At the r2SCAN with semicore states level, an In atom (bonded to 6 O at 2.10 to 2.29 Å) (the higher in coupling of 2 such) in amorphous In-Zn oxide (In:Zn = 5:1) (defect-free, quenched sample 6) (remark: such values missed their lab check, which had only other elements; a learned potential made the glass; the sign means little, as η is near 1) shows a quadrupole coupling C_Q of ¹¹⁵In of 120 MHz.
At the LAK on r2SCAN geometries level, an In atom (bonded to 6 O at 2.13 to 2.33 Å) in amorphous indium-gallium oxide (2:1 In:Ga) (defect-free, quenched sample 3) (remark: such values missed their lab check, which had only other elements; a learned potential made the glass) shows a quadrupole coupling C_Q of ¹¹⁵In of 144 MHz.
At the LAK on r2SCAN geometries level, an In atom (bonded to 5 O; 3.89 Å from the defect) at interstitial H (charge -1; as H on metal; nearest metals Zn at 1.9 Å, Ga at 2.0 Å, In at 2.1 Å, In at 3.1 Å and In at 3.1 Å) in In-Ga-Zn oxide (amorphous, 10:1:1 metal atomic ratio) (remark: such values missed their lab check, which had only other elements; a learned potential made the glass; usually not the lowest form at this charge) shows a quadrupole coupling C_Q of ¹¹⁵In of -151 MHz.
According to r2SCAN with semicore states, an In atom (bonded to 5 O at 2.09 to 2.22 Å) (the higher in coupling of 2 such) in amorphous indium-gallium oxide (3:1 In:Ga) (defect-free, quenched sample 6) (remark: such values missed their lab check, which had only other elements; a learned potential made the glass) has a quadrupole coupling C_Q of ¹¹⁵In of 233 MHz.
According to r2SCAN with semicore states, an In atom (bonded to 6 O at 2.07 to 2.52 Å) in non-crystalline In2O3 (defect-free, quenched sample 7) (remark: such values missed their lab check, which had only other elements; a learned potential made the glass; the sign means little, as η is near 1) has a quadrupole coupling C_Q of ¹¹⁵In of 294 MHz.
According to r2SCAN with semicore states, an In atom (bonded to 5 O at 2.06 to 2.17 Å) in amorphous indium-zinc oxide (2:1 In:Zn) (defect-free, quenched sample 4) (remark: such values missed their lab check, which had only other elements; a learned potential made the glass) has a quadrupole coupling C_Q of ¹¹⁵In of -154 MHz.
According to LAK on r2SCAN geometries, an In atom (bonded to 6 O at 2.06 to 2.46 Å) in In-Ga-Zn oxide (amorphous, 3:1:1 metal atomic ratio) (defect-free, quenched sample 6) (remark: such values missed their lab check, which had only other elements; a learned potential made the glass) has a quadrupole coupling C_Q of ¹¹⁵In of -250 MHz.
According to r2SCAN with semicore states, an In atom (bonded to 5 O at 2.03 to 2.48 Å) in In-Ga-Zn oxide (amorphous, 5:1:6 metal atomic ratio) (defect-free, quenched sample 7) (remark: such values missed their lab check, which had only other elements; a learned potential made the glass) has a quadrupole coupling C_Q of ¹¹⁵In of 318 MHz.
According to LAK on r2SCAN geometries, an In atom (bonded to 5 O; 3.62 Å from the defect) at interstitial H (charge +1; as a hydroxyl; nearest metals Ga at 2.4 Å, Ga at 2.5 Å, Ga at 2.5 Å, Ga at 2.6 Å and In at 3.2 Å) in amorphous In-Ga oxide (In:Ga = 1:1) (remark: such values missed their lab check, which had only other elements; a learned potential made the glass) has a quadrupole coupling C_Q of ¹¹⁵In of 176 MHz.